Formula, Symmetry, Theory, Remark, Result
orthorhombic RbCu2PaS4, "Cmcm, orthorhombic", r²SCAN, another defect is cheaper, lowest antisite pair formation energy 2.84 eV
triclinic Ba16TiOsW6O40, "P1, triclinic", DD-r²SCANH with spin-orbit coupling, -, lowest direct band-to-band transition energy minus band gap in DD-r2SCANH 0.00 eV